DFT results

crystal  space group  case  method  remark  result
polar o-phase (Pca21) ZrO2 (111) film with 5 layers of metal ions and vacuum on both sides  -  polar axis c, with 1 × (OH⁻ added on the positive face and H⁺ added on the negative face) per 46 Å² cell  r²SCAN on r²SCAN+rVV10 geometries  not checked against measurements  surface energy σ (mean of both faces, relative to the crystal and free H2O at 0 K) 0.96 J/m²; E_rel w.r.t. monoclinic P21/c bulk and H2O(g) at 0 K 325.3 meV per cation; parent-crystal ΔE vs. bulk monoclinic (P21/c) 50.0 meV per cation; total-energy change per pair of compensating surface charges, relative to the bare film, with H2O consumed (negative if favored) -2.197 eV
a free-standing (111) film of 6 cation layers cut from polar orthorhombic (Pca21) HfO2  -  polar axis c, 1×2 cell, with 2 × (OH⁻ added on the positive face and H⁺ added on the negative face) per 90 Å² cell  r²SCAN+rVV10  not checked against measurements  surface energy σ (mean of both faces, relative to the crystal and free H2O at 0 K) 1.28 J/m²; E_rel w.r.t. monoclinic P21/c bulk and H2O(g) at 0 K 343.9 meV per cation; parent-crystal ΔE vs. bulk monoclinic (P21/c) 44.8 meV per cation; total-energy change per pair of compensating surface charges, relative to the bare film, with H2O consumed (negative if favored) -2.931 eV
a free-standing (100) film of 6 cation layers cut from monoclinic (P21/c) Hf0.5Zr0.5O2  -  Hf and Zr in alternate planes, with 1 × (O added as a peroxide) on each face per 27 Å² cell  one-shot HSE06 on r²SCAN+rVV10 orbitals and geometries  not checked against measurements  surface energy σ (mean of both faces, relative to the crystal and free O2 at 0 K) 2.07 J/m²; E_rel w.r.t. monoclinic P21/c bulk and O2(g) at 0 K 590.1 meV per cation; E_ads per O bound as peroxide (vs. bare film + O2, negative if favorable) 0.599 eV; IE shift vs. bare film (from bulk Ev, avg. of both faces) 0.59 eV
NiAl  Pm-3m  (4 3 -1) surface, unreconstructed, vicinal to (110)  LDA on rescaled PBEsol geometries  not checked against measurements  surface energy σ 2.11 J/m²
substrate-free GeO2 film (tetragonal rutile, P42/mnm) with (001) orientation and 7 layers of cations  -  bare  LDA on r²SCAN+rVV10 geometries  not checked against measurements  surface energy σ (mean of both faces) 2.55 J/m²; energy relative to bulk rutile (P42/mnm) 880.8 meV per cation; abs(E_vac(top face) − E_vac(bottom face)) 0.00 eV
Mo (molybdenum)  Im-3m, No. 229  (7 7 -2) surface plane, unreconstructed, vicinal to (110)  DFT-PBEsol  not checked against measurements  surface energy σ 3.35 J/m²
a free-standing (10-10) film of 12 cation layers cut from α (corundum, R-3c) Al2O3  -  indexed on a 4.8 × 4.8 × 13.0 Å cell, at +2% biaxial strain, bare  r²SCAN+rVV10  not checked against measurements  surface energy σ (mean of both faces, relative to the equally strained crystal) 2.57 J/m²; energy relative to the bulk α (corundum, R-3c) phase without strain 456.0 meV per cation; energy of the equally strained crystal that it was cut from relative to the bulk α (corundum, R-3c) phase without strain 28.1 meV per cation; abs(E_vac(top face) − E_vac(bottom face)) 0.00 eV
a free-standing (11-20) film of 10 cation layers cut from wurtzite (P63mc) ZnO  -  with 1 HCl taken up on each face per 29 Å² cell  r²SCAN+rVV10  not checked against measurements  surface energy σ (mean of both faces, relative to the crystal and free HCl at 0 K) 0.24 J/m²; formation energy from bulk wurtzite (P63mc) and free HCl molecules at 0 K 44.0 meV per cation; ΔE per adsorbed HCl with respect to the clean film (negative when adsorption is favored) -2.011 eV
CoSi2  Fm-3m  (221) surface, outer planes as cut: Co/Si2/Co/Si2 at depths of 0.0/0.4/0.9/1.3 Å  r²SCAN+rVV10//rev-vdW-DF2  not checked against measurements  surface energy σ (at mid-range chemical potentials) 2.52 J/m²
Mo5Si3 (pentamolybdenum trisilicide)  I4/mcm, No. 140  (100) surface, outer planes as cut: Si2/Mo2/Mo2/Si2 at depths of 0.0/0.6/1.0/1.6 Å, axes: 9.7 × 9.7 × 4.9 Å  RPBE//rev-vdW-DF2  not checked against measurements  surface energy σ (at mid-range chemical potentials) 2.16 J/m²
a free-standing (112) film of 6 cation layers cut from anatase (I41/amd) TiO2  -  with 2 H2O taken up on each face per 29 Å² cell  one-shot HSE06 on r²SCAN+rVV10 orbitals and geometries  the same calculation in r2SCAN+rVV10 missed its lab check  surface energy σ (mean of both faces, relative to the crystal and free H2O at 0 K) -0.21 J/m²; ΔE per adsorbed H2O with respect to the clean film (negative when adsorption is favored) -0.974 eV
CuAl  C2/m  (111) surface, outer planes as cut: Al2/Cu2/Al2/Cu at depths of 0.0/0.4/0.7/1.5 Å, axes: 12.1 × 4.1 × 6.9 Å  rev-vdW-DF2  not checked against measurements  surface energy σ (at mid-range chemical potentials) 1.49 J/m²; surface energy σ (Al-poor limit) 1.52 J/m²; surface energy σ (Al-rich limit) 1.45 J/m²
PtAl2 (platinum dialuminide)  Fm-3m, No. 225  (210) surface, outer planes as cut: Al2/Pt/Al2/Pt at depths of 0.0/0.7/1.3/2.0 Å  rev-vdW-DF2  not checked against measurements  surface energy σ (at mid-range chemical potentials) 1.62 J/m²; surface energy σ (Al-poor limit) 1.69 J/m²; surface energy σ (Al-rich limit) 1.55 J/m²
PtSi (platinum monosilicide)  Pnma, No. 62  (101) surface, outer planes as cut: Si/Si/Pt/Pt at depths of 0.0/0.7/0.8/0.9 Å, axes: 5.7 × 3.6 × 6.0 Å  optB88-vdW//rev-vdW-DF2  not checked against measurements  surface energy σ 1.36 J/m²
Rh2Si  Pnma  (102) surface, outer planes as cut: Si/Si/Si/Rh at depths of 0.0/0.1/0.2/0.4 Å, axes: 5.5 × 3.9 × 7.4 Å  RPBE//rev-vdW-DF2  not checked against measurements  surface energy σ (at mid-range chemical potentials) 1.90 J/m²